{"formula": "Al₂MoW₄", "sg": "R3̄m", "xc": "rMS-RPBEl", "remark": "doubtful: it includes the strain energy of another functional's geometry", "energy of mixing from Al2W5 and Al2Mo5 in the R-3m structure [meV/atom]": -27.55}